ωB97X predicts that CuEuSF [P4/nmm, tetragonal] (+2% uniaxial strain along [001]) has a largest spin moment on one atom of 6.731 μB.
hybrid DFT (HSE06) gives Mg2SbAs3 [Cmc2_1, orthorhombic] (at 1 GPa) a longest distance from Sb to its first shell of neighbours of 2.640 Å and a change in volume of -1.913 %.
DFT (r2SCAN) gives Zn2Cd2Se3Te [C2, monoclinic] (+0.5% biaxial strain in the (001) plane) an electron effective mass of 0.10 electron masses.
DFT (PBEsol) gives Pt9Co2Mn [P4/mmm, tetragonal] a density of states within about 0.4 eV of the Fermi level of 1.173 states/eV per atom, a spin polarisation near the Fermi level of -29.97 %, a shear modulus (Hill average) of 105.8 GPa, a Young's modulus (Hill average) of 279.4 GPa, an elastic constant C11 of 360.2 GPa and an elastic constant C12 of 207.3 GPa.
PET-OMat-S (machine-learned potential) predicts that Ni7Rh [Fm-3m, cubic] has a lowest optical phonon at the zone centre (negative if imaginary) of 120.2 cm⁻¹.
BEEF-vdW gives CuPS3 [C2/m, monoclinic] (C2/m order with 43% unlike pairs) a density of states within about 0.4 eV of the Fermi level of 0.361 states/eV per atom.
BLYP gives Sc2YAlN4 [Cm] (remark: doubtful: it includes the strain energy of another functional's geometry) a formation energy of -1.8 eV per atom.
mBEEF gives Y3C2 [R-3m, rhombohedral] (at 1.5 GPa) a density of states within about 0.2 eV of the Fermi level of 0.273 states/eV per atom.
DFT (LDA) predicts that HfTi5 [Amm2, orthorhombic] has a density of states within about 0.2 eV of the Fermi level of 1.204 states/eV per atom.
rVV10 gives MoWNbS6 [P3m1, trigonal] (+3% uniaxial strain along [11-20], other dimensions held) a density of states within about 0.2 eV of the Fermi level of 0.329 states/eV per atom, an energy relative to the unstrained cell of 9.780 meV/atom and a uniaxial stress, positive in tension of 5.322 GPa.
DFT (PBEsol) gives AgPtIr2Mo4 [Pmm2, orthorhombic] a volume of 15 Å³ per atom.
DFT (PBEsol) gives Ni9Mn2Hf [P4/mmm, tetragonal] an elastic constant C13 of 161.8 GPa, an elastic constant C33 of 279.2 GPa, an elastic constant C44 of 133.2 GPa, a largest spin moment on one atom of 3.164 μB, a Poisson's ratio (Hill average) of 0.290 and a longitudinal speed of sound in a polycrystal of 5.756 km/s.